DFT results

- Mg5ZnO6 in P-4m2: HSE06 calculated band gap 3.92 eV
- Cd2STe in #31: SCAN+rVV10 calculated band gap 0.67 eV
- In3Co2Ta3 in #189: BLYP calculated band gap 0.00 eV
- AlGa2BN4 in #111: evGW@r²SCAN calculated band gap 4.83 eV
- InLuSi2O7 in #5: PBEsol calculated band gap 3.50 eV
- Cu3Rb2KAs2 in #166: HISS calculated band gap 2.28 eV
- W4S5Se3 in #156, at 1 GPa: HSE06+D3(BJ) calculated band gap 1.05 eV
- AlLiCs2Cl6 in #225, +2.25% biaxial strain in the (111) plane, other dimensions held: DD-r²SCANH calculated band gap 7.28 eV
- ZnAg2SiO4 in #7, -1% uniaxial strain along [001]: HSE06 calculated band gap 2.23 eV
- dimagnesium silicate in #70: HSE06 calculated band gap 5.99 eV [observed: Mg2SiO4 (forsterite, Pnma): band gap 8.8 eV]
- Al2ZnSeTe3 in #1: RS-DDH calculated band gap 2.52 eV
- In2Te5 in C2/m, +2.25% uniaxial strain along [010]: HSE06+D3(BJ) calculated band gap 0.88 eV
- Cu2Pt in #189: PBEsol calculated band gap 0.00 eV
- B5Bi2As2Sb in R3m: HISS calculated band gap 1.16 eV
- VTaCSe2 in P3m1, +1.5% biaxial strain in the (11-20) plane: vdW-DF-C09 calculated band gap 0.00 eV
- RbK3Cs4Te4 in #215: r²SCAN calculated band gap 2.23 eV